Calculated properties

compound & space group & case & functional & remark & result \\
\hline
cubic germanium & Fd-3m & relaxed shear on the (111) plane in the [11-2] direction at a fixed hydrostatic pressure of −2 GPa, stress and strain measured from equilibrium at that pressure & DFT (PBEsol) & - & shear component of the Cauchy stress at an imposed shear strain of 1.4% 0.54 GPa; shear component of the Cauchy stress at an imposed shear strain of 3.5% 1.30 GPa; shear component of the Cauchy stress at an imposed shear strain of 7% 2.46 GPa; shear component of the Cauchy stress at an imposed shear strain of 10.5% 3.43 GPa; shear component of the Cauchy stress at an imposed shear strain of 14% 4.07 GPa; shear component of the Cauchy stress at an imposed shear strain of 17.5% 4.49 GPa \\
cubic cobalt disilicide & Fm-3m & fluorite structure, (111)[-1-12] shear, other stress components relaxed & r2SCAN meta-GGA & past the first instability in r2SCAN & shear component of the Cauchy stress at an imposed shear strain of 35% 20.1 GPa; shear component of the Cauchy stress at an imposed shear strain of 38.5% 21.6 GPa; shear component of the Cauchy stress at an imposed shear strain of 42% 21.9 GPa \\
cubic platinum & Fm-3m & sheared along [1-10] on (111), cell otherwise free to relax & RPBE & so low a stress is rough, and there may be a later peak; sensitive to the electronic smearing & shear component of the Cauchy stress at an imposed shear strain of 1.4% 0.59 GPa; shear component of the Cauchy stress at an imposed shear strain of 3.5% 1.25 GPa; shear component of the Cauchy stress at an imposed shear strain of 4.4% 1.39 GPa; shear component of the Cauchy stress at an imposed shear strain of 5.2% 1.42 GPa; shear component of the Cauchy stress at an imposed shear strain of 5.7% 1.40 GPa; shear component of the Cauchy stress at an imposed shear strain of 6.1% 1.36 GPa \\
aluminium nitride & P6_3mc & periodically ordered alloy containing 1 B_Al per 8 Al lattice sites, B4 parent lattice, cell formula Al7BN8, cell symmetry P3m1, total charge 0, shear plane (10-10), shear direction [-12-10], all other stresses zero & RPBE & - & shear component of the Cauchy stress at an imposed shear strain of 12.5% 13.6 GPa \\
cubic titanium(III) nitride & Fm-3m & sheared along [110] on (001), cell otherwise free to relax & RPBE & - & shear component of the Cauchy stress at an imposed shear strain of 1.4% 2.29 GPa; shear component of the Cauchy stress at an imposed shear strain of 3.5% 5.69 GPa; shear component of the Cauchy stress at an imposed shear strain of 7% 11.2 GPa; shear component of the Cauchy stress at an imposed shear strain of 10.5% 16.5 GPa; shear component of the Cauchy stress at an imposed shear strain of 14% 21.6 GPa; shear component of the Cauchy stress at an imposed shear strain of 17.5% 26.1 GPa \\
tetragonal moly disilicide & I4/mmm & C11b structure, (010)[100] shear, all other stress components relaxed & RPBE & - & shear component of the Cauchy stress at an imposed shear strain of 1.4% 2.57 GPa; shear component of the Cauchy stress at an imposed shear strain of 3.5% 6.39 GPa; shear component of the Cauchy stress at an imposed shear strain of 7% 12.5 GPa; shear component of the Cauchy stress at an imposed shear strain of 10.5% 18.2 GPa; shear component of the Cauchy stress at an imposed shear strain of 14% 23.0 GPa \\
cubic indium monophosphide & F-43m & sheared along [-1-12] on (111), cell otherwise free to relax & r2SCAN meta-GGA & - & shear component of the Cauchy stress at an imposed shear strain of 1.4% 0.39 GPa; shear component of the Cauchy stress at an imposed shear strain of 3.5% 0.99 GPa; shear component of the Cauchy stress at an imposed shear strain of 7% 2.08 GPa; shear component of the Cauchy stress at an imposed shear strain of 10.5% 3.24 GPa; shear component of the Cauchy stress at an imposed shear strain of 14% 4.45 GPa; shear component of the Cauchy stress at an imposed shear strain of 17.5% 5.67 GPa \\
Rh & Fm-3m & under a constant hydrostatic pressure of 8 GPa, in shear on (111) along [11-2], other stresses relaxed, stress and strain counted from the hydrostatic state & RPBE & - & shear component of the Cauchy stress at an imposed shear strain of 15.4% 12.5 GPa; shear component of the Cauchy stress at an imposed shear strain of 17.5% 12.3 GPa; shear component of the Cauchy stress at an imposed shear strain of 21% 10.5 GPa \\
cubic elemental silicon & Fd-3m & relaxed shear on the (111) plane in the [11-2] direction at a fixed hydrostatic pressure of −2 GPa, stress and strain measured from equilibrium at that pressure & RPBE & - & shear component of the Cauchy stress at an imposed shear strain of 1.4% 0.75 GPa; shear component of the Cauchy stress at an imposed shear strain of 3.5% 1.82 GPa; shear component of the Cauchy stress at an imposed shear strain of 7% 3.47 GPa; shear component of the Cauchy stress at an imposed shear strain of 10.5% 4.89 GPa; shear component of the Cauchy stress at an imposed shear strain of 14% 6.01 GPa; shear component of the Cauchy stress at an imposed shear strain of 17.5% 6.81 GPa \\
ZrB2 & P6/mmm & AlB2-type structure, in shear on (0001) along [1-100], other stresses relaxed & r2SCAN meta-GGA & - & shear component of the Cauchy stress at an imposed shear strain of 21% 39.9 GPa \\
cubic calcium difluoride & Fm-3m & fluorite structure, (111)[11-2] shear, other stress components relaxed & r2SCAN meta-GGA & past the first instability in r2SCAN & shear component of the Cauchy stress at an imposed shear strain of 28% 9.67 GPa \\
trigonal lanthanum(III) oxide & P-3m1 & A-type structure, in shear on (11-20) along [0001], other stresses relaxed & DFT (PBEsol) & the indices depend on the axes' setting, which may be turned 180° about c from the usual one & shear component of the Cauchy stress at an imposed shear strain of 1.4% 0.62 GPa; shear component of the Cauchy stress at an imposed shear strain of 3.5% 1.52 GPa; shear component of the Cauchy stress at an imposed shear strain of 7% 2.97 GPa; shear component of the Cauchy stress at an imposed shear strain of 10.5% 4.22 GPa; shear component of the Cauchy stress at an imposed shear strain of 14% 5.16 GPa; shear component of the Cauchy stress at an imposed shear strain of 17.5% 5.63 GPa \\
GaAs & F-43m & ordered alloy with P on 1 of 4 As sites, neutral Ga4As3P cell of symmetry P-43m, in shear on (111) along [11-2], other stresses relaxed & DFT (PBEsol) & - & shear component of the Cauchy stress at an imposed shear strain of 21% 5.04 GPa; shear component of the Cauchy stress at an imposed shear strain of 24.5% 5.27 GPa; shear component of the Cauchy stress at an imposed shear strain of 28% 5.34 GPa; shear component of the Cauchy stress at an imposed shear strain of 31.5% 5.18 GPa \\
tetragonal zirconium oxide & P4_2/nmc & tetragonal structure, in shear on (011) along [100], other stresses relaxed & RPBE & the crystal gave way at the first strain & shear component of the Cauchy stress at an imposed shear strain of 0.35% -0.25 GPa \\
tetragonal tungsten silicide & I4/mmm & C11b structure, (010)[100] shear, all other stress components relaxed & r2SCAN meta-GGA & - & shear component of the Cauchy stress at an imposed shear strain of 1.4% 3.06 GPa; shear component of the Cauchy stress at an imposed shear strain of 3.5% 7.58 GPa; shear component of the Cauchy stress at an imposed shear strain of 7% 14.8 GPa; shear component of the Cauchy stress at an imposed shear strain of 10.5% 21.4 GPa; shear component of the Cauchy stress at an imposed shear strain of 14% 27.1 GPa \\
GaN & P63mc & wurtzite structure, in shear on (11-22) along [-1-123], other stresses relaxed & RPBE & - & shear component of the Cauchy stress at an imposed shear strain of 1.4% 1.59 GPa; shear component of the Cauchy stress at an imposed shear strain of 3.5% 3.92 GPa; shear component of the Cauchy stress at an imposed shear strain of 7% 7.60 GPa; shear component of the Cauchy stress at an imposed shear strain of 10.5% 10.9 GPa; shear component of the Cauchy stress at an imposed shear strain of 14% 13.7 GPa; shear component of the Cauchy stress at an imposed shear strain of 17.5% 16.0 GPa \\
cubic ruthenium monoaluminide & Pm-3m & sheared along [1-11] on (110), cell otherwise free to relax & r2SCAN meta-GGA & - & shear component of the Cauchy stress at an imposed shear strain of 1.4% 1.44 GPa; shear component of the Cauchy stress at an imposed shear strain of 3.5% 3.59 GPa; shear component of the Cauchy stress at an imposed shear strain of 7% 7.17 GPa; shear component of the Cauchy stress at an imposed shear strain of 10.5% 10.6 GPa; shear component of the Cauchy stress at an imposed shear strain of 14% 13.7 GPa; shear component of the Cauchy stress at an imposed shear strain of 17.5% 16.3 GPa \\
hexagonal carborundum & P6_3mc & 4H, (0001)[2-1-10] shear, all other stress components relaxed & r2SCAN meta-GGA & - & shear component of the Cauchy stress at an imposed shear strain of 21% 29.8 GPa; shear component of the Cauchy stress at an imposed shear strain of 24.5% 32.6 GPa; shear component of the Cauchy stress at an imposed shear strain of 28% 34.5 GPa; shear component of the Cauchy stress at an imposed shear strain of 31.5% 35.3 GPa; shear component of the Cauchy stress at an imposed shear strain of 33.2% 35.3 GPa; shear component of the Cauchy stress at an imposed shear strain of 34.1% 35.2 GPa \\
cubic elemental tantalum & Im-3m & sheared along [11-1] on (123), cell otherwise free to relax & DFT (PBEsol) & - & shear component of the Cauchy stress at an imposed shear strain of 21% 9.69 GPa; shear component of the Cauchy stress at an imposed shear strain of 23.6% 10.1 GPa; shear component of the Cauchy stress at an imposed shear strain of 24.5% 10.1 GPa; shear component of the Cauchy stress at an imposed shear strain of 25.4% 9.93 GPa; shear component of the Cauchy stress at an imposed shear strain of 26.2% 9.45 GPa \\
LiTaO3 & R3c & LiNbO3-type structure, in shear on (0001) along [1-100], other stresses relaxed & r2SCAN meta-GGA & - & shear component of the Cauchy stress at an imposed shear strain of 15.8% 8.39 GPa; shear component of the Cauchy stress at an imposed shear strain of 17.5% 7.87 GPa \\
cubic wolfram & Im-3m & sheared along [1-10] on (110), cell otherwise free to relax & r2SCAN meta-GGA & - & shear component of the Cauchy stress at an imposed shear strain of 17.5% 20.5 GPa; shear component of the Cauchy stress at an imposed shear strain of 19.2% 20.0 GPa; shear component of the Cauchy stress at an imposed shear strain of 21% 19.2 GPa \\
cubic molybdenum & Im-3m & sheared along [11-1] on (112), cell otherwise free to relax & RPBE & - & shear component of the Cauchy stress at an imposed shear strain of 1.4% 1.74 GPa; shear component of the Cauchy stress at an imposed shear strain of 3.5% 4.33 GPa; shear component of the Cauchy stress at an imposed shear strain of 7% 8.33 GPa; shear component of the Cauchy stress at an imposed shear strain of 10.5% 11.5 GPa; shear component of the Cauchy stress at an imposed shear strain of 14% 13.9 GPa; shear component of the Cauchy stress at an imposed shear strain of 17.5% 15.5 GPa \\
cubic nickel monoaluminide & Pm-3m & sheared along [1-11] on (110), cell otherwise free to relax & r2SCAN meta-GGA & - & shear component of the Cauchy stress at an imposed shear strain of 33.9% 9.47 GPa; shear component of the Cauchy stress at an imposed shear strain of 35% 9.44 GPa; shear component of the Cauchy stress at an imposed shear strain of 36.8% 9.18 GPa; shear component of the Cauchy stress at an imposed shear strain of 38.5% 8.96 GPa \\
cubic iridium & Fm-3m & (111)[11-2] shear at a constant hydrostatic pressure of 8 GPa, other stress components relaxed, stress and strain relative to the hydrostatic state & RPBE & - & shear component of the Cauchy stress at an imposed shear strain of 1.4% 2.81 GPa; shear component of the Cauchy stress at an imposed shear strain of 3.5% 6.86 GPa; shear component of the Cauchy stress at an imposed shear strain of 7% 12.8 GPa; shear component of the Cauchy stress at an imposed shear strain of 10.5% 17.2 GPa \\
cubic tantalum(III) nitride & Fm-3m & sheared along [1-10] on (110), cell otherwise free to relax & r2SCAN meta-GGA & in r2SCAN the structure is unstable, or nearly so, even before it's strained & shear component of the Cauchy stress at an imposed shear strain of 14% 22.8 GPa; shear component of the Cauchy stress at an imposed shear strain of 17.5% 21.6 GPa \\
trigonal silicon(IV) oxide & P3_121 & α-quartz type, relaxed shear deformation along [0001] on (11-20) & RPBE & the indices depend on the axes' setting, which may be turned 180° about c from the usual one & shear component of the Cauchy stress at an imposed shear strain of 1.4% 0.65 GPa; shear component of the Cauchy stress at an imposed shear strain of 3.5% 1.58 GPa; shear component of the Cauchy stress at an imposed shear strain of 4.4% 1.93 GPa; shear component of the Cauchy stress at an imposed shear strain of 5.2% 2.23 GPa; shear component of the Cauchy stress at an imposed shear strain of 7% 3.01 GPa; shear component of the Cauchy stress at an imposed shear strain of 7.9% 3.48 GPa \\
tetragonal barium titanium oxide & P4mm & tetragonal perovskite structure, in shear on (010) along [001], other stresses relaxed & DFT (PBEsol) & in r2SCAN the structure is unstable, or nearly so, even before it's strained & shear component of the Cauchy stress at an imposed shear strain of 12.2% 9.97 GPa; shear component of the Cauchy stress at an imposed shear strain of 14% 10.4 GPa; shear component of the Cauchy stress at an imposed shear strain of 15.8% 10.2 GPa; shear component of the Cauchy stress at an imposed shear strain of 17.5% 9.30 GPa \\
cubic aluminium & Fm-3m & sheared along [-1-12] on (111), cell otherwise free to relax & RPBE & - & shear component of the Cauchy stress at an imposed shear strain of 1.4% 0.39 GPa; shear component of the Cauchy stress at an imposed shear strain of 3.5% 0.99 GPa; shear component of the Cauchy stress at an imposed shear strain of 7% 1.99 GPa; shear component of the Cauchy stress at an imposed shear strain of 10.5% 3.01 GPa; shear component of the Cauchy stress at an imposed shear strain of 14% 3.84 GPa \\
hexagonal zinc monoxide & P6_3mc & B4 structure, fully relaxed (pure) shear in the (11-22)[-1-123] system & DFT (PBEsol) & - & shear component of the Cauchy stress at an imposed shear strain of 1.4% 0.64 GPa; shear component of the Cauchy stress at an imposed shear strain of 3.5% 1.60 GPa; shear component of the Cauchy stress at an imposed shear strain of 7% 3.13 GPa; shear component of the Cauchy stress at an imposed shear strain of 10.5% 4.54 GPa; shear component of the Cauchy stress at an imposed shear strain of 14% 5.76 GPa; shear component of the Cauchy stress at an imposed shear strain of 17.5% 6.72 GPa \\
cubic carbon & Fd-3m & sheared along [-1-12] on (111), cell otherwise free to relax & DFT (PBEsol) & past the peak, where the crystal may have given way & shear component of the Cauchy stress at an imposed shear strain of 28.4% 125.3 GPa \\
orthorhombic nickel monosilicide & Pnma & MnP structure with b < a < c, sheared on the (101) plane in the [010] direction, remaining stresses relaxed to zero & RPBE & not well converged with the k-mesh, so an early peak may not be real & shear component of the Cauchy stress at an imposed shear strain of 11.4% 9.95 GPa; shear component of the Cauchy stress at an imposed shear strain of 12.2% 9.85 GPa; shear component of the Cauchy stress at an imposed shear strain of 13.1% 9.70 GPa; shear component of the Cauchy stress at an imposed shear strain of 14% 9.74 GPa; shear component of the Cauchy stress at an imposed shear strain of 15.8% 10.0 GPa; shear component of the Cauchy stress at an imposed shear strain of 17.5% 10.5 GPa \\
cubic rhodium aluminide & Pm-3m & sheared along [-1-11] on (112), cell otherwise free to relax & DFT (PBEsol) & - & shear component of the Cauchy stress at an imposed shear strain of 21% 10.6 GPa; shear component of the Cauchy stress at an imposed shear strain of 24.5% 11.8 GPa; shear component of the Cauchy stress at an imposed shear strain of 28% 12.8 GPa; shear component of the Cauchy stress at an imposed shear strain of 31.5% 13.3 GPa; shear component of the Cauchy stress at an imposed shear strain of 33.1% 13.4 GPa; shear component of the Cauchy stress at an imposed shear strain of 35% 13.3 GPa \\